First-principles data

Tl2NpF6 [Cmcm, No. 63], Np-237 Moessbauer spectrometry by DFT-r2SCAN → Np Mössbauer shift δ (w.r.t. NpAl2) -6 mm/s
Ba2Zr2O5 [Imma, No. 74] by DFT-r2SCAN → interband imaginary permittivity ε″ at 3 eV 1.5, interband imaginary permittivity ε″ at 5 eV 3.1
Y5Mg4Ga [P4/mmm, No. 123] by DFT-r2SCAN → avg. Bader vol. (Y) 22.3 Å³, avg. Bader vol. (Mg) 30.1 Å³, avg. Bader vol. (Ga) 34.2 Å³
La4Ru2Ag [Cc] by DFT-r2SCAN → number of electrons in occupied 5d states per La atom 2.2, occupied La 5d band centre relative to E_F -1.87 eV, number of electrons in occupied 4f states per La atom 0.2, occupied La 4f band centre relative to E_F -1.73 eV, number of electrons in occupied 4d states per Ru atom 7.4, occupied Ru 4d band centre relative to E_F -2.00 eV
Cr2O(PO4)2 [Pnma, No. 62] by r2SCAN+U → nearest-neighbour P–O distance 1.50 Å, nearest-neighbour Cr–O distance 1.82 Å
K2NaTlP2 [Ibam, No. 72] by r2SCAN+rVV10 → hull distance 29 meV atom⁻¹, cohesive energy per atom 2.49 eV per atom, volumetric mass density 3.69 g/cm³, formation energy with SOC -0.417 eV per atom
Y2SbSe [Pmmn] by r2SCAN+rVV10 → mean Bader charge on yttrium atoms 1.72 e, mean Bader charge on antimony atoms -1.84 e, mean Bader charge on selenium atoms -1.60 e
Ba2AlMoO6 [I4/mmm] by r2SCAN+U → DOS effective mass m_d* of the conduction band 2.6 mₑ, CB effective density of states at 300 K 1e+20 cm⁻³, energy of the next same-spin conduction band above the lowest conduction band 0.18 eV, hole mass 2.8 mₑ, DOS effective mass m*_DOS (holes) 2.7 mₑ, hole effective density of states (Nv) at 300 K 1.1e+20 cm⁻³
Ag2F5 [P-1, No. 2] by DFT-r2SCAN → net magnetization 0.00 Bohr magnetons per atom
Sr3Mg7Pt4 [C2/m, No. 12] by DFT-r2SCAN → avg. Bader vol. (Sr) 19.6 Å³, avg. Bader vol. (Mg) 9.9 Å³, avg. Bader vol. (Pt) 47.9 Å³
Sc6AsP5 [C2/m, No. 12] by DFT-r2SCAN → real permittivity ε′ at 633 nm 8.1, Im(ε) at 633 nm 14
EuBi2 [Cmcm, No. 63] by r2SCAN+rVV10 → N_5d(E_F) of Eu in states/(eV·Eu atom) 0.23, N_4f(E_F) of Eu in states/(eV·Eu atom) 0.52, N_6s(E_F) of Bi in states/(eV·Bi atom) 0.022, N_6p(E_F) of Bi in states/(eV·Bi atom) 0.30
Sr2MgGa2 [P4/mbm, No. 127] by DFT-r2SCAN → mean atomic volume 29.4 Å^3/atom
CsAgUSe3 [Cmcm] by r2SCAN+rVV10 shifted to the HSE06 gap → computed absorption onset energy minus bandgap 0.34 eV, threshold energy for direct absorption of 10 per micrometer 2.57 eV, α at 589 nm (direct transitions only) 0.028 per μm, ideal PCE at 0.5 μm absorber thickness (direct transitions only) 14.7 %
Pb3S2Cl2 [C2/m, No. 12] by DFT-HSE06 → computed lowest direct bandgap 2.28 eV, computed energy gap including spin-orbit interaction 1.91 eV, computed direct band gap with SOC 1.99 eV
Ag2Au7Al2 [Imm2] by DFT-r2SCAN → density of states at the Fermi level 0.26 per eV per atom
Ca3Bi2F [Pnma, No. 62] by r2SCAN+rVV10 → N_3d(E_F) of Ca in states/(eV·Ca atom) 0.075, N_6s(E_F) of Bi in states/(eV·Bi atom) 0.005, N_6p(E_F) of Bi in states/(eV·Bi atom) 0.31, N_2p(E_F) of F in states/(eV·F atom) 0.002
EuFe4P12 [Im-3] by DFT-r2SCAN → occupied P 3p band centre relative to E_F -4.01 eV
TlCuZrSe3 [Cmcm, No. 63] by r2SCAN + SOC → spin-orbit-induced spin splitting in the valence band 0.00 meV, coefficient α of the SOC-induced valence-band spin splitting 0.00 eV Å, conduction band spin-splitting energy 0.00 meV, coefficient α of the linear-in-k spin splitting in the conduction band 0.00 eV Å
La2Ge3Si [Imm2] by DFT-r2SCAN → N_5d(E_F) of La in states/(eV·La atom) 0.45, N_4f(E_F) of La in states/(eV·La atom) 0.13, N_4s(E_F) of Ge in states/(eV·Ge atom) 0.084, N_4p(E_F) of Ge in states/(eV·Ge atom) 0.24, N_3p(E_F) of Si in states/(eV·Si atom) 0.23
Ti4Zn3 [P6/mmm, No. 191] by DFT-r2SCAN → abs. cross section per particle volume (small sphere in water, 400–700 nm) 19 μm²/μm³, abs. cross section per particle volume (small sphere in water, 700–1350 nm) 6.2 μm²/μm³
Mg5Ir2 [P63/mmc, No. 194] by DFT-r2SCAN → mean atomic volume 18.0 Å^3/atom
MgSi16O32 [P2/m, No. 10] by r2SCAN shifted to the HSE06 gap → refractive index n (λ → ∞) 1.51, high-frequency dielectric constant ε_∞ 2.28, refractive index at a wavelength of 589 nm 1.56, Δn(λ → ∞) 0.012, refractive-index anisotropy at 589 nm 0.019, V_d 11
SrBiF5 [C2/c, No. 15] by DFT-r2SCAN → m_e* at 12° from a 0.68 mₑ, electron effective mass in a direction tilted 12 degrees from the perpendicular to the ab plane 1.5 mₑ
Rb2YAcO4 [P2/m, No. 10] by r2SCAN + SOC → spin-orbit-induced spin splitting in the valence band 0.00 meV, coefficient α of the SOC-induced valence-band spin splitting 0.00 eV Å, conduction band spin-splitting energy 0.00 meV, coefficient α of the linear-in-k spin splitting in the conduction band 0.00 eV Å
TlPdH2F8 [P-1, No. 2] by DFT-HSE06 → computed lowest direct bandgap 2.68 eV
Cu2CoFe3(PO4)6 [P1, No. 1] by r2SCAN+U → E_form -1.92 eV per atom
AgTa2Te4 [Pm, No. 6] by r2SCAN+rVV10 → bare Drude plasma energy 1.99 eV, minimum unscreened plasma energy over polarizations 1.47 eV, position of the lowest plasmon resonance 17.84 eV, solar absorptivity of the opaque material 61 %, daylight transmittance of a 10 nm film 43 %, hyperbolic bandwidth 0.00 eV
Ba2FeN2 [C2/m, No. 12] by DFT-r2SCAN → E_form -0.65 eV per atom
BiAuSe [P3m1, No. 156] by r2SCAN+rVV10 → volumetric mass density 11.1 g/cm³
RaCuCmSe3 [Cmcm, No. 63] by r2SCAN+rVV10 → band center ε_4p − E_VBM of occupied Se states -2.56 eV
EuPb3 [Pm-3m, No. 221] by DFT-r2SCAN → zz component of the Pb electric-field-gradient tensor in its principal axis system 31.9 ×10²¹ V/m², quadrupole asymmetry parameter for lead 0.03